First-principles data

Within ωB97M-V//r2SCAN+rVV10 with a CCSD(T) cluster correction, the etch step (*O)3SiF + HF(g) + H2O(g) → (*O)2SiF2 + *OH + H2O(g) (HF breaking the Si-O back bond, with H2O as the proton's relay) on α-quartz SiO2(10-10) with 7.6 vicinal silanols per nm² (1.31 nm² slab cell) (remark: not checked against measurements; the reference surface relaxed to a lower form) is found to have a pre-reaction coadsorption energy of both molecules, negative when bound of -1.22 eV, an energy change of reaction, separated reactants to products after desorption of 0.15 eV and a ΔE_rxn (separated reactants → adsorbed products, before desorption) of -0.30 eV.